DFT results

[r²SCAN] YPdAl₆ (P4/mmm): interband ε_2 at 3 eV = 21, interband ε_2 at 5 eV = 5.0
[r²SCAN] SrAg4Si2 (Cmmm): interband ε_2 at 0.5 eV = 27, interband ε_2 at 0.75 eV = 25, interband ε_2 at 1 eV = 16, interband ε_2 at 1.25 eV = 13, interband ε_2 at 1.5 eV = 12, interband ε_2 at 2 eV = 9.7
[r²SCAN] Zn₂Ga (Fd-3m): interband ε_2 at 3 eV = 5.9, interband ε_2 at 5 eV = 1.3
[r²SCAN] CeScSi (I4/mmm): interband ε_2 at 0.5 eV = 23, interband ε_2 at 0.75 eV = 18, interband ε_2 at 1 eV = 21, interband ε_2 at 1.25 eV = 21, interband ε_2 at 1.5 eV = 20, interband ε_2 at 2 eV = 17
[r²SCAN] La4RhGa12 (Im-3m): interband ε_2 at 0.5 eV = 99, interband ε_2 at 0.75 eV = 47, interband ε_2 at 1 eV = 35, interband ε_2 at 1.25 eV = 44, interband ε_2 at 1.5 eV = 35, interband ε_2 at 2 eV = 31
[r²SCAN] Hf₄PdC₃ (R-3m): interband ε_2 at 0.5 eV = 55, interband ε_2 at 0.75 eV = 41, interband ε_2 at 1 eV = 32, interband ε_2 at 1.25 eV = 25, interband ε_2 at 1.5 eV = 17, interband ε_2 at 2 eV = 17
[r²SCAN] Sr2PdAu4Ge3 (P-4m2): interband ε_2 at 0.5 eV = 64, interband ε_2 at 0.75 eV = 32, interband ε_2 at 1 eV = 27, interband ε_2 at 1.25 eV = 16, interband ε_2 at 1.5 eV = 13, interband ε_2 at 2 eV = 16
[r²SCAN] Ca2LaZn6 (P6/mmm): interband ε_2 at 0.5 eV = 101, interband ε_2 at 0.75 eV = 50, interband ε_2 at 1 eV = 42, interband ε_2 at 1.25 eV = 27, interband ε_2 at 1.5 eV = 17, interband ε_2 at 2 eV = 7.1
[r²SCAN] SrP5 (P21/m): interband ε_2 at 0.5 eV = 1.7, interband ε_2 at 0.75 eV = 4.1, interband ε_2 at 1 eV = 3.4, interband ε_2 at 1.25 eV = 1.8, interband ε_2 at 1.5 eV = 3.9, interband ε_2 at 2 eV = 3.5
[r²SCAN+rVV10] CaSb₃ (P-1): interband ε_2 at 3 eV = 19, interband ε_2 at 5 eV = 7.5
[r²SCAN] Ca₆Bi₂ON (Fm-3m): interband ε_2 at 0.5 eV = 22, interband ε_2 at 0.75 eV = 7.3, interband ε_2 at 1 eV = 2.7, interband ε_2 at 1.25 eV = 3.5, interband ε_2 at 1.5 eV = 3.2, interband ε_2 at 2 eV = 0.52
[r²SCAN+rVV10] Ra₃GaN₃ (P6₃/m): interband ε_2 at 3 eV = 6.6, interband ε_2 at 5 eV = 4.1